With DD-RSH-CAM with spin-orbit coupling, we obtain for SrY2Ga2O7 (I4/mmm) a computed band gap of 4.46 eV. Calculations on Mn₂Co₂NiSb₂ (Pmn2₁) with r2SCAN yield a net moment of 1.43 μB per atom. With r2SCAN, we obtain for Mo3GaSi5 (C2) an energy of formation of -0.41 eV per atom. With r2SCAN+rVV10, we obtain for the (001) surface of TiO3H4F2 (P-1) a semilocal ionisation energy of 9.37 eV and a semilocal electron affinity of 6.18 eV. With r2SCAN, we obtain for V₁₅N₁₆ (P6̄m2) a shear modulus of 265 GPa and a Young's modulus of 636 GPa. Calculations on GdGe₃₉SbTe₈Se₃₁ (P1) with HSE06 yield a computed band gap of 1.18 eV. Calculations on the (1 1 0) facet of Tl₃VO₄ (I4̄2m) with r2SCAN (remark: perhaps lowered by a distortion) yield a surface energy of 0.10 J/m². With r2SCAN, we obtain for the (010) surface of Li2BeSiSe4 (Pc) a surface energy of 0.29 J/m². With r2SCAN, we obtain for Ca₂As₂O₇ (Fd3̄m) a shear modulus of 124 GPa and a Young's modulus of 301 GPa. Calculations on ZrWMoO₈ (P2₁) with r2SCAN+rVV10 yield an energy of formation of -2.55 eV per atom. With r2SCAN, we obtain for MgPt(BO₃)₂ (R3̄) a volume of 9.2 Å³ per atom. With r2SCAN+U+rVV10, we obtain for Tl₃Ni₂F₇ (Cmmm) a volume of 14.9 Å³ per atom.